Computed values

## SrTiPt2Al (I-4m2)
DFT-PBEsol results
elastic constant C33: 167.1 GPa
elastic constant C44: 36.10 GPa
Poisson's ratio (Hill average): 0.374
longitudinal speed of sound in a polycrystal: 4.020 km/s
transverse speed of sound in a polycrystal: 1.801 km/s
elastic Debye temperature: 223.6 K

## tantalum vanadium silicide Ta2VSi2 (P4/mbm)
DFT-PBEsol results
elastic constant C33: 320.5 GPa
elastic constant C44: 164.0 GPa
Poisson's ratio (Hill average): 0.250
longitudinal speed of sound in a polycrystal: 6.070 km/s
transverse speed of sound in a polycrystal: 3.505 km/s
elastic Debye temperature: 473.5 K